DFT results

ordered Cd₀.₁₂₅Zn₀.₈₇₅S₀.₇₅Se₀.₂₅ in P3m1, neutral Cd on the Zn site (site 6 of 7), 48 atoms/cell by r²SCANh → calculated widest gap near the Fermi level 2.435 eV, calculated gap between filled and empty levels 2.435 eV